First-principles data

hybrid DFT (HSE06) predicts that PtTeCl (C2/m) has a calculated minimum direct band gap of 2.20 eV.
r²SCAN+U predicts that LiFeCrF6 (P4_2nm) has a current spin polarization along the optimal direction of 0.0 %, a max. AM spin splitting of 0.00 eV, an average altermagnetic spin splitting of 0.000 eV and an E(lowest non-altermagnetic order) − E(lowest altermagnetic order) of -0.1 meV per magnetic atom.
DFT (PBE) gives Cs6OI2 (P4/mnc) a magnetization M of 0.0 μ_B/atom.
a test of r²SCAN+U's magnetic order (no splitting calculated) predicts that CoNbO4 (P-42_1m) has a mean AM spin splitting at the HSE06 level of 0.000 eV.
DFT (PBE) predicts that Ca2PbO4 (Pbam) has a magnetization M of 0.0 μ_B/atom.
DFT (r2SCAN) gives LiMnS2 (C2/m) a site magnetic moment (max.) of 3.60 Bohr magnetons, a net magnetization of 0.00 T and an abs((N_↑ − N_↓)/(N_↑ + N_↓)) at EF of 0.0 %.
r²SCAN+D4 predicts that MoNCl (Pmmn) has an atomic volume of 17 A^3/atom.
r²SCAN+U gives Cr3TiV2O12 (P1) a volumetric mass density of 4.60 g/cm^3 and a decomposition energy (negative if stable) of 32 meV per atom.
DFT (PBE) gives Ru3O5F (Pmn21) an enthalpy of formation of -1.1 eV atom⁻¹.
r²SCAN with spin-orbit coupling predicts that CuZn2GaTe4 (I-42m) has a r²SCAN spin-splitting energy ΔE at the CBM of 0.000 meV, a r2SCAN Rashba coefficient αR at the CBM of 0.01 eV Å and a r2SCAN VBM valley splitting of 0.000 meV.
DFT (r2SCAN) gives SrBC2Cl (P1) a volumetric mass density of 2.98 g/cm^3, a decomposition energy (negative if stable) of 10 meV per atom and a cohesive energy of 5.97 eV atom⁻¹.
DFT (r2SCAN) predicts that K2Cu8S7 (Imm2) has a volumetric mass density of 4.43 g/cm^3, a decomposition energy (negative if stable) of 32 meV per atom, a cohesive energy of 3.64 eV atom⁻¹ and a Fermi-level density of states of 0.62 per eV per atom.
DFT (r2SCAN) gives ThPtPb (F-43m) a magnetization M of 0.0 μ_B/atom.
hybrid DFT (HSE06) predicts that BaZnO2 (P6_3/mmc) has a calculated minimum direct band gap of 4.36 eV.
DFT (r2SCAN) predicts that MgPo (P6_3mc) has an enthalpy of formation of -0.8 eV atom⁻¹.
DFT (r2SCAN) predicts that Sr2Cu3O4Cl2 (I4/mmm) has a volumetric mass density of 4.39 g/cm^3, a decomposition energy (negative if stable) of 20 meV per atom and a cohesive energy of 4.43 eV atom⁻¹.
DFT (PBE) gives CdFe2SiO6 (P-1) a volumetric mass density of 4.50 g/cm^3, a decomposition energy (negative if stable) of 40 meV per atom and a cohesive energy of 5.04 eV atom⁻¹.
DFT (r2SCAN) gives Rh2NbIn (Fm-3m) a site magnetic moment (max.) of 0.40 Bohr magnetons, a net magnetization of 0.20 T, an abs((N_↑ − N_↓)/(N_↑ + N_↓)) at EF of 10 % and an energy of the lowest non-ferromagnetic order relative to the ferromagnetic state of 6 meV per magnetic atom.
r²SCAN+rVV10 predicts that NiGa2Se4 (P-3m1) has a volumetric mass density of 5.42 g/cm^3, a decomposition energy (negative if stable) of -15 meV per atom and a cohesive energy of 3.72 eV atom⁻¹.
DD-r²SCANH with spin-orbit coupling gives BaAgTeF (P4/nmm) a DD-r2SCANH minimum direct gap minus fundamental gap of 0.00 eV.
DFT (PBE) gives BaMn3S4 (P2/c) a magnetization M of 0.0 μ_B/atom.
a relaxation time of 10 fs in r²SCAN with spin-orbit coupling gives LiCaSb (Pnma) (temperature: 300, doping: 20) a maximum n-type power factor at room temperature (τ = 10 fs) of 13.5 μW/(cm K²) and a (S²σ)_max for hole doping (CRTA, τ = 10 fs, T = 300 K) of 2.3 μW/(cm K²).
r²SCAN+rVV10 predicts that OsC3O3I3 (P-1) has a magnetization M of 0.0 μ_B/atom.
DFT (PBE) gives U5Ge3Si (P6_3/mcm) an atomic volume of 20 A^3/atom.